Ti2Pt3 (C2/m) was studied in AM05+SOC, where its density of states within about 0.2 eV of the Fermi level equals 0.842 states/eV per atom.
Within rSCAN, Mo2Pb3Sb (Fmm2) is found to have a density of states within about 0.2 eV of the Fermi level of 0.558 states/eV per atom.
Within PBEsol, MgCo3Al2 (P4/mmm) is found to have a density of states within about 0.2 eV of the Fermi level of 0.465 states/eV per atom, a shear modulus (Hill average) of 106.2 GPa, a Young's modulus (Hill average) of 258.9 GPa, an elastic constant C11 of 272.2 GPa, an elastic constant C12 of 101.1 GPa and an elastic constant C13 of 97.59 GPa.
Cu4Ag4Ge (I4/mmm) was studied in optB88-vdW (remark: doubtful), where its density of states within about 0.2 eV of the Fermi level equals 0.252 states/eV per atom.
Within HSE12s, ZnNi2Cu3 (P6/mmm) (same cell size and shape as MgNi2Cu3) (remark: doubtful: the k-mesh, or the interpolation on it, may be too coarse) is found to have a density of states within about 0.2 eV of the Fermi level of 0.257 states/eV per atom.
PbSn (R-3m) was studied in TPSS, where its density of states within about 0.2 eV of the Fermi level equals 0.189 states/eV per atom.
Within HSE06, Mg2Zr3Cu (P4/mmm) is found to have a density of states within about 0.2 eV of the Fermi level of 0.896 states/eV per atom.
HfGaAl2 (P4/mmm) was studied in r²SCAN, where its density of states within about 0.2 eV of the Fermi level equals 0.426 states/eV per atom, its Drude plasma energy (mean over directions) equals 7.444 eV, its Drude plasma energy (in the basal plane) equals 7.429 eV, its Drude plasma energy (along c) equals 7.474 eV, its resistivity times mean free path, ρλ (mean over directions) equals 8.782 10⁻¹⁶ Ω m² and its resistivity times mean free path, ρλ (in the basal plane) equals 8.720 10⁻¹⁶ Ω m².
Within HSE06, LaSc2Si3 (P4/mmm) (same cell size and shape as LaSc2Al3) is found to have a density of states within about 0.2 eV of the Fermi level of 0.578 states/eV per atom.
Within LDA, GdIr2Ga2 (I4/mmm) is found to have a density of states within about 0.2 eV of the Fermi level of 0.553 states/eV per atom, a spin polarisation near the Fermi level of -15.42 % and a largest spin moment on one atom of 6.912 μB.
TiNbMoZn (P4mm) (under uniaxial strain of -1% in the [001] direction) was studied in PBEsol, where its density of states within about 0.2 eV of the Fermi level equals 0.823 states/eV per atom, its mean Fermi velocity equals 2.924 10⁵ m/s, its energy relative to the unstrained cell equals 0.710 meV/atom and its uniaxial stress, positive in tension equals -1.708 GPa.
LaAuZn2Si (Imm2) (on the lattice of LaAuZn2Ge) was studied in r2SCAN-L, where its density of states within about 0.2 eV of the Fermi level equals 0.361 states/eV per atom.
Cr3Si (Pm-3n) (-3.6% biaxial strain in the (001) plane) was studied in r²SCAN, where its density of states within about 0.2 eV of the Fermi level equals 0.603 states/eV per atom, its energy relative to the unstrained cell equals 59.83 meV/atom and its mean in-plane stress, positive in tension equals -25.29 GPa.
Within HSE03, K6Hg3O (C2/m) is found to have a density of states within about 0.2 eV of the Fermi level of 0.467 states/eV per atom.
ordered Ga1.5Al0.5NAs (Cmm2) was studied in revTPSS, where its density of states within about 0.2 eV of the Fermi level equals 0.161 states/eV per atom.
Mg4RhPd2Au (R-3m) (uniaxially strained by +2% along [0001], zero transverse strain) was studied in PBEsol, where its density of states within about 0.2 eV of the Fermi level equals 0.427 states/eV per atom, its energy relative to the unstrained cell equals 3.584 meV/atom and its uniaxial stress, positive in tension equals 3.578 GPa.